First-principles data

When ErZn2 (Imma) is calculated with r2SCAN, the phonon-limited resistivity at 300 K is 28.1 μΩ cm.
We ran r2SCAN on LiPd<sub>6</sub>Te (I4/mmm, tetragonal) and found that its phonon-limited resistivity at 300 K is 11.9 μΩ cm.
We ran r2SCAN on Hf<sub>6</sub>N<sub>5</sub> (C2/m, monoclinic) and found that its phonon-limited resistivity at 300 K is 39.8 μΩ cm.
When La<sub>2</sub>Rh<sub>2</sub>Ge (C2/c, monoclinic) is calculated with PBEsol, the phonon-limited resistivity at 300 K is 142.0 μΩ cm.
When LaYIn<sub>6</sub> (P4/mmm, tetragonal) is calculated with PBEsol, the phonon-limited resistivity at 300 K is 15.6 μΩ cm.
We ran PBEsol on ScTi<sub>2</sub>N<sub>2</sub> (Immm, orthorhombic) and found that its phonon-limited resistivity at 300 K is 21.1 μΩ cm.
We ran r2SCAN on Zr<sub>4</sub>PdGa (I422, tetragonal) and found that its phonon-limited resistivity at 300 K is 104.0 μΩ cm.
We ran r2SCAN on InSnTe2 (R-3m) and found that its phonon-limited resistivity at 300 K is 59.6 μΩ cm.
We ran r2SCAN on CaIrSi<sub>3</sub> (I4mm, tetragonal) and found that its phonon-limited resistivity at 300 K is 33.1 μΩ cm.
When TiNb<sub>4</sub>Mo<sub>3</sub> (P4/mmm, tetragonal) is calculated with PBEsol, the phonon-limited resistivity at 300 K is 15.9 μΩ cm.
When ScZnGe (P6<sub>3</sub>/mmc, hexagonal) is calculated with r2SCAN, the phonon-limited resistivity at 300 K is 31.9 μΩ cm.
When Y<sub>2</sub>Ni<sub>3</sub>Si<sub>5</sub> (Ibam, orthorhombic) is calculated with r2SCAN, the phonon-limited resistivity at 300 K is 23.2 μΩ cm.
We ran r2SCAN on Y<sub>6</sub>BeSe<sub>5</sub> (C2/m, monoclinic) and found that its phonon-limited resistivity at 300 K is 30.7 μΩ cm.
We ran r2SCAN on Pd5Pt5Cu2 (C2/m) and found that its phonon-limited resistivity at 300 K is 17.0 μΩ cm.
We ran r2SCAN on SrLaSi4 (I-4m2) and found that its phonon-limited resistivity at 300 K is 28.1 μΩ cm.
We ran r2SCAN on Sr2CuGeSi2 (Fmmm) and found that its phonon-limited resistivity at 300 K is 45.9 μΩ cm.
When ordered Hf<sub>0.5</sub>Ti<sub>0.5</sub>N (P4/mmm, tetragonal) is calculated with r2SCAN, the phonon-limited resistivity at 300 K is 23.1 μΩ cm.
When HoPt2Si (Pnma) is calculated with r2SCAN, the phonon-limited resistivity at 300 K is 62.6 μΩ cm.
When CdI2-type ZrTe<sub>2</sub> is calculated with PBEsol (remark: relaxed again to a volume 10% smaller than its try's), the phonon-limited resistivity at 300 K is 51.4 μΩ cm.
When Tb2PtGa4Si2 (I4/mmm) is calculated with r2SCAN, the phonon-limited resistivity at 300 K is 33.7 μΩ cm.
We ran r2SCAN on PrNiAs (P6<sub>3</sub>/mmc, hexagonal) and found that its phonon-limited resistivity at 300 K is 49.4 μΩ cm.
When Cu<sub>4</sub>Zn<sub>3</sub>Ga<sub>2</sub> (P4/mmm, tetragonal) is calculated with r2SCAN, the phonon-limited resistivity at 300 K is 7.7 μΩ cm.
We ran r2SCAN on Hf6CO (P-31c) and found that its phonon-limited resistivity at 300 K is 60.9 μΩ cm.
We ran r2SCAN on MgB (R-3m, rhombohedral) and found that its phonon-limited resistivity at 300 K is 5.8 μΩ cm.